Computed values

crystal, symmetry, case, method, conduction band minimum below the vacuum level [eV]
rhombohedral ordered Cd0.5Zn0.5Se (11-20) surface, R3m, 8.3 Å slab, PBEsol, 4.16
zinc-blende SiGe, F-43m, "(110) surface, 3.9 Å film, hydrogen-capped", HSE06@PBE, 2.51